First-principles data

1. Al3InO6 (C2/m): HSE06 hybrid DFT formation energy -2.58 eV atom⁻¹